| Formula | Symmetry | System | Method | Remark | Result |
|---|---|---|---|---|---|
| α-cristobalite SiO2(101) with 4.9 single silanols per nm² | - | etch step (*CH2)2(*O)SiF + H(g) → (*CH2)(*O)SiHF + *CH2• (H• breaking the Si-C back bond, from the Si side; CH2 in place of two of the site's O neighbours), 1.63 nm² cell | ωB97M-V//r2SCAN+rVV10 | r2SCAN+rVV10 missed its lab check on barriers; semilocal DFT tends to lower or remove radicals' barriers | activation energy from the adsorbed state 0.82 eV |
| gaseous As(NEt2)2(OH)⁺ | - | doublet, cation of: bis(diethylamino)(hydroxy)arsine | ωB97X-D3(BJ) | - | highest Hirshfeld spin population on one diethylamido ligand 0.93; Hirshfeld spin density on the hydroxide ligand 0.00 |
| amorphous InGaZnO4 surface at a coverage of 6.9 OH per nm² | - | C atom (in C11H24N3Zr; bonded to H, 2 C and Zr; one of 5 alike) of reacted ZrCp(NMe2)3 (turned into C11H24N3Zr (with H from the slab, on Ga and O)), coverage = 0.86/nm2 | r2SCAN ΔSCF on r2SCAN+rVV10 geometries | not checked against measurements; one small patch, and a learned potential made the glass; the surface is metastable, as it has a lower form; other products may be lower | C 1s binding energy shift with respect to C bonded to H, 2 C and Zr in the free CpZr(NMe2)3 molecule -0.03 eV |
| zinc-blende GaAs | F-43m | Ta on Ga's site, charge +1, spin 1/2, about D2d symmetry, nucleus: As with 3 Ga at 2.48 to 2.50 Å and 1 Ta at 2.50 Å, 2.5 Å from the atom with the most spin, mean of 4 alike | PBEsol on HSE06 geometries | - | ⁷⁵As nuclear quadrupole coupling constant -77.5 MHz; spin density integrated over the atom's Voronoi cell 0.016 electrons |
| aminated monoclinic HfO2(001), with 3.8 bridging NH2 and 3.8 bridging OH per nm², then modified (NH2 replaced by Cl: 3.8 per nm²) | - | recoil ejection of HfCl from the surface, 14.53 eV recoil along the outward surface normal applied to HfCl as a unit, bridging ligands included, 5 Hf-O and 1 Cl-Hf surface bonds, Hf 2.26 Å beneath the topmost atom, 1.06 nm² supercell, T = 0 K, single MD trajectory, fragment taken as the kicked atoms with any ligands carried along, less any that detached | r2SCAN molecular dynamics | may be off, as the trajectory didn't conserve energy well | height gained by the departing fragment at t = 173.23 fs 3.51 Å; height gained by the departing fragment at t = 228.42 fs 4.01 Å; height gained by the departing fragment at t = 277.06 fs 4.50 Å; height gained by the departing fragment at t = 323.53 fs 5.01 Å |
| polar Pca2₁ ZrO2 with cation-site fractions of 6.25% Ba and 12.5% Ta | - | zero external stress, single Zr26Ta4Ba2O64 SQS cell, concerted ferroelectric switching via tetragonal geometry | r²SCAN | the same calculation in r2SCAN+rVV10 missed its lab check; real films switch at far lower fields | forward intrinsic coercive field (maximum-slope estimate from the switching path) 8.6 MV/cm; backward intrinsic coercive field (maximum-slope estimate from the switching path) 10.7 MV/cm |
| one F atom on free-standing monolayer h-BN with a Stone–Wales defect | - | the relaxed defect's two sides differ, and one is called the upper, at its deepest site | r2SCAN+rVV10 | bonds of the sheet break open; new bonds form within the sheet; the atom heals the defect | height above the mid-plane of the sheet 1.79 Å; partial charge on F (Bader) -0.84 e; magnetic moment in the PAW sphere of F 0.03 μ_B; minimum interatomic distance d_min between guest fluorine and the sheet's boron 1.44 Å; maximal single-atom displacement in the host sheet 1.04 Å; total m_spin 1 μ_B |
| reaction ScSi(s) + SiHCl3(g) → ScCl3(s) + 2 Si(s) + 1/2 H2(g) | - | - | RPBE//rev-vdW-DF2 | not checked against measurements | reaction energy without zero-point or thermal corrections -1.80 eV; Gibbs reaction energy at 200 °C, all gases at 1 bar each -1.21 eV; Gibbs reaction energy at 300 °C, all gases at 1 bar each -1.09 eV; Gibbs reaction energy at 400 °C, all gases at 1 bar each -0.98 eV |
| hexagonal lanthanum oxide | P-3m1, trigonal | La-site Zn (ZnLa), charge 0, spin 1/2, about Cs symmetry, nucleus: La with 7 O at 2.34 to 2.79 Å, 2.75 Å from the atom with the most spin, mean of 2 alike | r2SCAN on HSE06 geometries | a lower, rearranged state exists | spin density integrated over the atom's Voronoi cell -0.006 electrons |
| beta-gallium oxide | C2/m, monoclinic | Ga-site Os (OsGa), charge +2, spin 3/2, on the Ga site with 6 O at a mean 2.00 Å, about Cs symmetry, nucleus: O with 2 Ga at 1.90 to 2.06 Å and 1 Os at 1.92 Å, 1.92 Å from the atom with the most spin, mean of 2 alike | DD-PBE0 on HSE06 geometries | - | isotropic ¹⁷O hyperfine constant A_iso -5.35 MHz; anisotropic ¹⁷O hyperfine coupling constant b (A∥ = a + 2b) -5.74 MHz; ¹⁷O quadrupole coupling constant 4.76 MHz; spin density integrated over the atom's Voronoi cell 0.177 electrons |
| ordered Hf0.5Zr0.5O2 | Pc, monoclinic | Hf-site Mn (MnHf), polar orthorhombic phase, Hf and Zr in alternate (001) planes, charge 0, spin 3/2, about C1 symmetry, nucleus: O with 1 Mn at 2.05 Å, 2 Zr at 2.15 to 2.41 Å and 1 Hf at 2.29 Å, 2.05 Å from the atom with the most spin | HSE06 | - | ¹⁷O principal hyperfine coupling constant (smallest in magnitude) -1.14 MHz; intermediate-magnitude principal value of the ¹⁷O hyperfine tensor -1.62 MHz; largest-magnitude principal value of the ¹⁷O hyperfine tensor 6.47 MHz; core-polarization contribution to the ¹⁷O isotropic hyperfine coupling constant -1.51 MHz |
| bare, unpassivated (10-10) AlN | - | N atom (in C2H6N; bonded to 2 C, and to 2 Al of the surface) of reacted Ta(NMe2)5 (split into C8H24N4Ta (on Al and N) and C2H6N (on Al)), coverage = 0.59/nm2 | r2SCAN ΔSCF on r2SCAN+rVV10 geometries | its lab check passed, but had no case like this; other products may be lower | N 1s BE (vs. E_vac of the adsorbate-free surface, one-point calibration to experiment) 403.05 eV; N 1s core-level shift with respect to the substrate line 1.94 eV; initial-state N 1s chemical shift referenced to the substrate signal 1.56 eV; final-state (screening) contribution to the N 1s binding energy shift from the substrate line 0.38 eV |
| first transition state of HF-mediated Si-O bond cleavage in water for Si(CH3)(OH)2-OSiH3, a cluster representing low-k organosilicate glass (OSG) | - | no further explicit waters, etchant at 1 mol/L, associative path; at this point: Si-F forms and H transfer | ωB97M-V/SMD//B3LYP-D4 | - | bond order (Wiberg) of the Si–O linkage to the departing fragment 0.69; IAO charge on the central Si atom 1.84 e; IAO-derived partial atomic charge on the O being displaced -1.03 e; Wiberg bond index of the forming Si–F bond 0.20 |
| otherwise clean InN(10-10) | - | reaction OH* + H* → O* + H2(g) (elimination from an adsorbed fragment; the group's H leaves with the other site's H) at two bonded surface atoms (In-OH and N-H), 1.61 nm² cell | rev-vdW-DF2//r2SCAN+rVV10 | not checked against measurements; a spin crossing wasn't calculated; the surface rearranged as it relaxed | activation energy from the start of the reaction path 4.81 eV |
| reaction H2O* → OH* + H* on Si-terminated IrSi(011) (axes b < a < c) precovered with 5.1 OH per nm² | - | surface cell area 1.57 nm² | harmonic transition-state theory on RPBE//rev-vdW-DF2 | - | log10 of the rate constant of the forward reaction in s⁻¹ at 200 °C 2.3; log10 of the rate constant of the forward reaction in s⁻¹ at 300 °C 4.1; log10 of the rate constant of the forward reaction in s⁻¹ at 400 °C 5.4; log10(reaction probability per collision from the gas) at 300 °C, site blocking by the layer ignored -10.9 |
| vacancy-compensated Sr-doped Hf0.5Zr0.5O2 in the antipolar Pbca structure, 3.12% Sr on cation sites, 1.56% V_O on O sites | - | epitaxial constraint: polar phase (111), biaxial strain -1%, orientation of lowest energy for this phase, 1 SQS, Zr16Hf15SrO63 | r2SCAN+rVV10 | - | effective number of nearest neighbors of Sr 6.2; average bond distance of Sr to its bonded neighbors 2.446 Å; effective number of nearest neighbors of Hf 6.7; average bond distance of Hf to its bonded neighbors 2.123 Å; effective number of nearest neighbors of Zr 6.7; average bond distance of Zr to its bonded neighbors 2.142 Å |
| surface decomposition of HCN* to CN* + H* on the Al termination of Ni2Al3(10-11) | - | - | RPBE//rev-vdW-DF2 | not checked against measurements | ΔrE for separately adsorbed species 0.50 eV |
| ZnTe (zinc telluride) | F-43m, cubic | Cd substituting for Zn at the Te core of a 30° Shockley partial, b = (1/6)⟨112⟩, line along ⟨110⟩, gliding on (111), most stable core structure found, 17.3 Å of dislocation line per defect | HSE06 on r2SCAN geometries | not checked against measurements | equilibrium charge state q at the dislocation core for EF = E_VBM + Eg/2 0.00 e; ground-state charge of the defect in bulk material away from the dislocation, EF at the middle of the band gap 0.00 e; ε(+2/0) − E_VBM,bulk at the core 0.69 eV |
| reaction TiCpCl3* → TiCpCl2* + Cl* on Al-terminated γ-TiAl(110) precovered with 5.8 C2H5 per nm² | - | surface cell area 1.37 nm² | RPBE//rev-vdW-DF2 | the surface itself rearranges; the layer rearranges into a higher form than its reference, and a lower one may exist; may include a further rebuilding of the surface; a lower path, on which other bonds change too, may exist | apparent activation energy relative to the gas-phase reactant 2.45 eV |
| Mo | Im-3m | C-F pair (interstitial C and F off-centre on a vacant Mo site), 108-site supercell, 2.32 Å apart, sharing no host neighbours, C beside 5 Mo, F beside 3 Mo | r²SCAN | - | relaxation volume difference ΔΩ_rel (pair minus sum of isolated defects) -2.7 Å^3; largest displacement among the host lattice atoms 0.32 Å; partial charge on carbon from Bader analysis -1.27 e; minimum C-Mo distance 2.05 Å; partial charge on fluorine from Bader analysis -0.77 e; minimum F-Mo distance 2.07 Å |
| C solute at the fcc Ir Σ5 (001) twist boundary | - | interstitial site, solute coverage 1.35 atoms/nm² | LAK + Landauer transport | the same calculation in r2SCAN missed its lab check on pure metals' clean boundaries; may not be converged | ΔRA relative to the clean boundary 0.004 fΩ m²; resistance–area product (RA) 0.627 fΩ m²; mean electron reflectivity 55.5 %; Landauer G/A 0.8854 ×10¹⁵ S/m² |
| Al(CH3)Cl adsorbed on Al-terminated NiAl(100) | - | - | r2SCAN+rVV10//rev-vdW-DF2 | the same calculation in rev-vdW-DF2 missed its lab check | formation energy relative to Al(s), CH4(g), HCl(g) and H2(g) -2.07 eV |
| extra O atom at an interstitial site near the amorphous Al2O3/amorphous In3GaZn2O8 interface | - | 2.4 Å into the amorphous In3GaZn2O8 from interface 1, bonded to 2 Ga + 1 O at charge +2, bonded to 2 Ga + 1 Zn at charge -2, Fermi level at the VBM of amorphous In3GaZn2O8, against O2 molecules | HSE06 | one site in one model; not converged with the cell's size; its depth differs with its charge; not checked against measurements | defect formation energy E_f for q = -2 4.43 eV |
| 4H-SiC:V (P63mc, [V] = 3.0×10²¹ cm⁻³, 6.25% of Si sites) | - | periodic array of neutral dopants, site beside 4 C (quasi-cubic), at the undoped r2SCAN lattice, no spin-orbit coupling | TASK on r2SCAN geometries | not checked against measurements | magnetic moment per impurity atom 1 μ_B; local spin moment m_V 1.11 μ_B; local magnetic moment on the neighbors of V -0.20 μ_B |